Calculated properties

Crystal, Symmetry, System, Functional, Remark, Substitutional energy [eV]
Si2CGe, R3m, "Al substituting for Si (3-fold site), 1 in 14", DFT-PBEsol, -, -1.52
ordered Ga0.75Al0.25As, "Pmm2, #25", "Ge_Ga defect (site 2 of 2), 1 in 12", DFT-PBEsol, -, 1.37
TaVO5, Pnma, "W substituting for V, 1 in 4", WC, doubtful: it includes the strain energy of another functional's geometry, 1.61
Hf2ZrSe3Te3, "P3m1, #156", "Ta_Hf defect (site 2 of 2), 1 in 8", DFT (LDA), doubtful: it includes the strain energy of another functional's geometry, 1.68